{"formula": "N diffusion along the coincidence interface of Rh(111) with N-terminated TiN(111)", "case": "surface cell ratio 16:13, misorientation 13.9°, ε1 = -0.4% and ε2 = -0.4% in TiN", "xc": "RPBE", "remark": "the same calculation in r2SCAN missed its lab check; an idealized interface", "excess energy of N on a substitutional site over the most favorable N configuration there [eV]": 0.00, "energy penalty for interstitial occupancy by N relative to its most stable state there [eV]": 0.21}